Simulation summary

solution-phase equilibrium C<sub>6</sub>H<sub>8</sub>O<sub>7</sub> + [TiO(H<sub>2</sub>O)<sub>5</sub>]²⁺ ⇌ [Ti(C<sub>6</sub>H<sub>7</sub>O<sub>7</sub>)(OH)(H<sub>2</sub>O)<sub>3</sub>]²⁺ + 2 H<sub>2</sub>O (solvent: water), ligand, in any protonation state: citrate / ωB97M-V/SMD//B3LYP-D4 with no outer waters (remark: not checked against measurements, and ωB97M-V/SMD's mean absolute error on binding constants is 8.1 log units) / log_10 K (25 °C) 0.0 / ΔG°_rxn(25 °C) 0.2 kJ/mol
the aqueous equilibrium [MoO2(OH)2(H2O)] + C6H6O2 ⇌ [MoO2(C6H5O2)(OH)(H2O)] + H2O, ligand, in any protonation state: catecholate / ωB97M-V/SMD//B3LYP-D4 with 12 explicit outer waters (remark: not checked against measurements, and ωB97M-V/SMD's mean absolute error on binding constants is 1.8 log units) / log_10 K (25 °C) 7.3 / ΔG°_rxn(25 °C) -41.4 kJ/mol
reaction [WO<sub>4</sub>]²⁻ + C<sub>6</sub>H<sub>6</sub>O<sub>2</sub> ⇌ [WO<sub>3</sub>(C<sub>6</sub>H<sub>4</sub>O<sub>2</sub>)(H<sub>2</sub>O)]²⁻ in aqueous solution, ligand, in any protonation state: catecholate / ωB97M-V/C-PCM//B3LYP-D4 with no outer waters (remark: not checked against measurements, and ωB97M-V/SMD's mean absolute error on binding constants is 8.1 log units) / log_10 K (25 °C) 3.5
reaction [Pt(OH)<sub>4</sub>(H<sub>2</sub>O)<sub>2</sub>] + Cl⁻ + H⁺ ⇌ [PtCl(OH)<sub>3</sub>(H<sub>2</sub>O)<sub>2</sub>] + H<sub>2</sub>O in aqueous solution / ωB97M-V/SMD//B3LYP-D4 with 12 explicit outer waters (remark: not checked against measurements, and ωB97M-V/SMD's mean absolute error on binding constants is 1.8 log units) / log_10 K (25 °C) 6.5 / ΔG°_rxn(25 °C) -37.1 kJ/mol
[TiO(OH)<sub>4</sub>]²⁻(aq) + C<sub>3</sub>H<sub>4</sub>O<sub>4</sub>(aq) ⇌ [TiO(C<sub>3</sub>H<sub>2</sub>O<sub>4</sub>)(OH)<sub>2</sub>]²⁻(aq) + 2 H<sub>2</sub>O, ligand, in any protonation state: malonate / PBE0-D3(BJ)/SMD//B3LYP-D4 with 12 explicit outer waters (remark: not checked against measurements, and ωB97M-V/SMD's mean absolute error on binding constants is 1.8 log units) / log_10 K (25 °C) 15.4
the aqueous equilibrium [Ge(OH)5]⁻ + H3PO4 ⇌ [Ge(HPO4)(OH)3]⁻ + 2 H2O, ligand, in any protonation state: phosphate / r2SCAN-D4/SMD//B3LYP-D4 with 12 explicit outer waters (remark: not checked against measurements, and ωB97M-V/SMD's mean absolute error on binding constants is 1.8 log units) / log_10 K (25 °C) 0.8
the aqueous equilibrium [PtCl2(OH)2(H2O)2] + Cl⁻ + H⁺ ⇌ [PtCl3(OH)(H2O)2] + H2O / ωB97M-V/C-PCM//B3LYP-D4 with no outer waters and a literature proton hydration energy (remark: not checked against measurements, and ωB97M-V/SMD's mean absolute error on binding constants is 8.1 log units) / log_10 K (25 °C) 6.1
the aqueous equilibrium [SnCl2(OH)4]²⁻ + Cl⁻ + H⁺ ⇌ [SnCl3(OH)3]²⁻ + H2O / PBE0-D3(BJ)/SMD//B3LYP-D4 with no outer waters and a literature proton hydration energy (remark: not checked against measurements, and ωB97M-V/SMD's mean absolute error on binding constants is 8.1 log units) / log_10 K (25 °C) 13.5